Task: estimate the r²SCAN+U shifted to the HSE06 gap result for Zn3Fe8GaO16 (space group Pm, monoclinic).
Answer: computed onset–gap separation (E_onset − E_gap) 0.58 eV, optical absorption edge at 10 μm⁻¹ (direct transitions only) 3.34 eV, direct contribution to the absorption coefficient at 589 nm 0.46 per μm and ideal solar conversion efficiency of a 0.5 micron thick PV cell without phonon-assisted absorption 8.9 %